Crystal, Functional, Remark, Log10 of the desorption rate constant in s⁻¹ (200 °C), Log10 of the desorption rate constant in s⁻¹ (300 °C), Log10 of the desorption rate constant in s⁻¹ (400 °C)
AlHBr2* on Al-terminated D0₂₃ (tI16) ZrAl3(110), detailed balance with unit sticking on RPBE//rev-vdW-DF2, the same calculation in rev-vdW-DF2 missed its lab check on binding energies, 0.6, 3.4, 5.4
CH3N(CH3)CH2C(CH3)O adsorbed on Al/Cu-terminated θ-CuAl2(101), detailed balance with unit sticking on rev-vdW-DF2, this method missed its lab check on binding energies, -1.0, 2.7, 5.2
CH2CCHCCH adsorbed on Al/Cu-terminated η2-CuAl(001) (axes b < c < a), detailed balance with unit sticking on RPBE//rev-vdW-DF2, the same calculation in rev-vdW-DF2 missed its lab check on binding energies, 0.1, 3.5, 5.9
AlH2(CH2CHCH2) adspecies on the Al termination of Ni2Al3(10-11), detailed balance with unit sticking on r2SCAN+rVV10//rev-vdW-DF2, the same calculation in rev-vdW-DF2 missed its lab check on binding energies, -11.4, -6.0, -2.3
NH3 adsorbed on Al-terminated NiAl(100), detailed balance with unit sticking on rev-vdW-DF2, this method missed its lab check on binding energies, 2.4, 4.6, 6.1